First-principles data

Formula  Symmetry  Functional  Result
AlVO3  R-3  r2SCAN+U  lowest optical phonon frequency 245 cm^-1
Sr2CoO3  Immm  r2SCAN+U+rVV10  lowest optical phonon frequency -60 cm^-1
Mg₃BiSb  P3m1, No. 156  r2SCAN+rVV10  lowest optical phonon frequency 68 cm^-1; highest zone-centre phonon wavenumber with the longitudinal-optical (LO) correction 250 cm^-1
ordered Ba₀.₅Ca₀.₅F₂  Cmc2₁, No. 36  r2SCAN+rVV10  lowest optical phonon frequency 70 cm^-1; highest zone-centre phonon wavenumber with the longitudinal-optical (LO) correction 520 cm^-1; total width Δω of the hyperbolic spectral ranges 372 cm^-1; lowest polar phonon frequency 79 cm^-1
Y₂VO₅  C2/c, No. 15  r2SCAN+U  lowest optical phonon frequency 60 cm^-1
Fe2WO6  P42/mnm  r2SCAN+U  lowest optical phonon frequency 44 cm^-1
Li₄Mn₂Ti₃V₃O₁₆  P1, No. 1  r2SCAN+U  lowest optical phonon frequency 67 cm^-1
Ag2CdSnSeS3  Cm  r2SCAN+rVV10  lowest optical phonon frequency 27 cm^-1; highest zone-centre phonon wavenumber with the longitudinal-optical (LO) correction 353 cm^-1
CrTi2O5  P-1  r2SCAN+U  lowest optical phonon frequency 169 cm^-1
perovskite MnVO3  Pnma  r2SCAN+U  lowest optical phonon frequency 86 cm^-1
Ca2TiWO6  P21/c  r2SCAN+U+rVV10  lowest optical phonon frequency 101 cm^-1
iron(II) pyrophosphate  P1̄, No. 2  r2SCAN+U  lowest optical phonon frequency 69 cm^-1
WO(PO₄)  Pna2₁, No. 33  r2SCAN+U  lowest optical phonon frequency 13 cm^-1
Li₃V₄O₁₂  P1, No. 1  r²SCAN  lowest optical phonon frequency 85 cm^-1
GeSiSe₃  P2₁/c, No. 14  r2SCAN+D4  lowest optical phonon frequency 30 cm^-1; highest zone-centre phonon wavenumber with the longitudinal-optical (LO) correction 495 cm^-1; total width Δω of the hyperbolic spectral ranges 140.1 cm^-1; lowest polar phonon frequency 42 cm^-1
ZnV₂O₄  I4₁/a, No. 88  r2SCAN+U  lowest optical phonon frequency 169 cm^-1
Ca₂TaMoO₆  P2₁/c, No. 14  r2SCAN+U  lowest optical phonon frequency 93 cm^-1
Bi2TiO5  Cmc21  r2SCAN+rVV10  lowest optical phonon frequency 60 cm^-1; highest zone-centre phonon wavenumber with the longitudinal-optical (LO) correction 861 cm^-1
chalcopyrite LISe  -  r2SCAN+rVV10  lowest optical phonon frequency 63 cm^-1; highest zone-centre phonon wavenumber with the longitudinal-optical (LO) correction 369 cm^-1